DFT results

r²SCAN predicts that S₃SnSr (space group Pnma) has a rms displacement along one axis at 298 K (Sr) of 0.107 Å, a rms displacement along one axis at 298 K (Sn) of 0.089 Å and a rms displacement along one axis at 298 K (S) of 0.094 Å.